DFT results

At the r²SCAN level, CoMn2NZn (P4/mmm, #123) shows an elastic constant (C11) of 311 GPa, an elastic constant (C12) of 76.6 GPa, an elastic constant (C13) of 95.9 GPa, an elastic constant (C33) of 293 GPa, an elastic constant (C44) of 75.8 GPa and an elastic constant (C66) of 80.9 GPa.
At the r²SCAN level, Ge7Si25 (P1, #1) shows an elastic constant (C45) of 0.0 GPa, an elastic constant (C46) of 0.0 GPa and an elastic constant (C56) of 0.0 GPa.
According to r²SCAN+rVV10, GaS9Y5 (P-1, #2) has an elastic constant (C11) of 92.2 GPa, an elastic constant (C12) of 42.5 GPa, an elastic constant (C13) of 28.6 GPa, an elastic constant (C22) of 87.3 GPa, an elastic constant (C23) of 31.7 GPa and an elastic constant (C33) of 87.8 GPa.
At the r²SCAN level, Mg4Ga3 (P-3) shows an elastic constant (C11) of 93.9 GPa, an elastic constant (C12) of 32.6 GPa, an elastic constant (C13) of 50.0 GPa, an elastic constant (C33) of 32.2 GPa, an elastic constant (C44) of 24.3 GPa and an elastic constant (C14) of -1.6 GPa.
At the r²SCAN level, Si4Sr3Zn2 (C2/m, #12) shows an elastic constant (C11) of 105 GPa, an elastic constant (C12) of 29.3 GPa, an elastic constant (C13) of 31.3 GPa, an elastic constant (C22) of 133 GPa, an elastic constant (C23) of 32.1 GPa and an elastic constant (C33) of 123 GPa.
According to r²SCAN, Ni2Y3 (Cmmm, #65) has an elastic constant (C11) of 85.3 GPa, an elastic constant (C12) of 62.5 GPa, an elastic constant (C13) of 61.7 GPa, an elastic constant (C22) of 81.7 GPa, an elastic constant (C23) of 44.4 GPa and an elastic constant (C33) of 87.8 GPa.
At the r²SCAN+rVV10 level, CuC6H8O4·2H2O (P-1, #2) shows an elastic constant (C44) of 18.7 GPa, an elastic constant (C55) of 19.8 GPa, an elastic constant (C66) of 10.4 GPa, an elastic constant (C14) of -8.3 GPa, an elastic constant (C15) of 9.1 GPa and an elastic constant (C16) of -2.5 GPa.
According to r²SCAN, As4Cu2GeSi (I-4, #82) has an elastic constant (C16) of 1.0 GPa.
At the r²SCAN+rVV10 level, C10H8O6Zn (C2/c, #15) shows an elastic constant (C44) of 7.4 GPa, an elastic constant (C55) of 17.0 GPa, an elastic constant (C66) of 5.1 GPa, an elastic constant (C15) of 1.9 GPa, an elastic constant (C25) of -5.7 GPa and an elastic constant (C35) of 4.6 GPa.
At the r²SCAN+U level, Mn3O32P8Zn9 (P-1, #2) shows an elastic constant (C11) of 171 GPa, an elastic constant (C12) of 70.8 GPa, an elastic constant (C13) of 69.8 GPa, an elastic constant (C22) of 128 GPa, an elastic constant (C23) of 37.7 GPa and an elastic constant (C33) of 120 GPa.
According to r²SCAN+U, CaO12P3TiV (Cc, #9) has an elastic constant (C44) of 64.2 GPa, an elastic constant (C55) of 53.4 GPa, an elastic constant (C66) of 58.3 GPa, an elastic constant (C15) of -2.1 GPa, an elastic constant (C25) of -1.7 GPa and an elastic constant (C35) of -1.4 GPa.
At the r²SCAN+U level, BiNi2SbO6 (R3) shows an elastic constant (C11) of 264 GPa, an elastic constant (C12) of 133 GPa, an elastic constant (C13) of 107 GPa, an elastic constant (C33) of 209 GPa, an elastic constant (C44) of 70.3 GPa and an elastic constant (C14) of -2.1 GPa.
At the r²SCAN level, RhTi6Zn5 (Immm, #71) shows an elastic constant (C11) of 222 GPa, an elastic constant (C12) of 116 GPa, an elastic constant (C13) of 46.2 GPa, an elastic constant (C22) of 141 GPa, an elastic constant (C23) of 111 GPa and an elastic constant (C33) of 229 GPa.
At the r²SCAN+U level, U3F12·H2O (Cm, #8) shows an elastic constant (C44) of 32.0 GPa, an elastic constant (C55) of 40.6 GPa, an elastic constant (C66) of 58.2 GPa, an elastic constant (C15) of -1.6 GPa, an elastic constant (C25) of 12.7 GPa and an elastic constant (C35) of 4.9 GPa.
At the r²SCAN level, As4Cs6O28U5 (P-1, #2) shows an elastic constant (C45) of 3.1 GPa, an elastic constant (C46) of 7.1 GPa and an elastic constant (C56) of -1.1 GPa.
According to r²SCAN, FeCo3 (I4/mmm) has an elastic constant (C11) of 230 GPa, an elastic constant (C12) of 181 GPa, an elastic constant (C13) of 193 GPa, an elastic constant (C33) of 232 GPa, an elastic constant (C44) of 133 GPa and an elastic constant (C66) of 127 GPa.
At the r²SCAN level, La4Ag2C (C2/m) shows an elastic constant (C44) of 23.9 GPa, an elastic constant (C55) of 17.7 GPa, an elastic constant (C66) of 13.4 GPa, an elastic constant (C15) of 4.5 GPa, an elastic constant (C25) of -0.8 GPa and an elastic constant (C35) of -1.1 GPa.
According to r²SCAN, AlDy2Ni2 (Immm, #71) has an elastic constant (C44) of 22.7 GPa, an elastic constant (C55) of 36.4 GPa and an elastic constant (C66) of 55.9 GPa.
At the r²SCAN+rVV10 level, AgGeMn2Te4 (I-42m, #121) shows an elastic constant (C11) of 53.2 GPa, an elastic constant (C12) of 37.2 GPa, an elastic constant (C13) of 37.0 GPa, an elastic constant (C33) of 49.4 GPa, an elastic constant (C44) of 13.3 GPa and an elastic constant (C66) of 13.7 GPa.
At the r²SCAN+U level, Co2CrO5 (C2/c) shows an elastic constant (C11) of 345 GPa, an elastic constant (C12) of 124 GPa, an elastic constant (C13) of 126 GPa, an elastic constant (C22) of 426 GPa, an elastic constant (C23) of 125 GPa and an elastic constant (C33) of 415 GPa.
At the r²SCAN+rVV10 level, Ba2HfTe4 (P2_1/m, #11) shows an elastic constant (C11) of 41.7 GPa, an elastic constant (C12) of 12.9 GPa, an elastic constant (C13) of 23.0 GPa, an elastic constant (C22) of 37.7 GPa, an elastic constant (C23) of 14.0 GPa and an elastic constant (C33) of 52.8 GPa.
According to r²SCAN, HfRh5Al4 (P4/mmm) has an elastic constant (C11) of 377 GPa, an elastic constant (C12) of 106 GPa, an elastic constant (C13) of 138 GPa, an elastic constant (C33) of 368 GPa, an elastic constant (C44) of 101 GPa and an elastic constant (C66) of 97.6 GPa.
At the r²SCAN level, As4SiSnZn2 (I-4, #82) shows an elastic constant (C16) of -0.8 GPa.
At the r²SCAN+rVV10 level, triclinic IrTe2 shows an elastic constant (C11) of 160 GPa, an elastic constant (C12) of 47.9 GPa, an elastic constant (C13) of 41.7 GPa, an elastic constant (C22) of 76.8 GPa, an elastic constant (C23) of 34.6 GPa and an elastic constant (C33) of 144 GPa.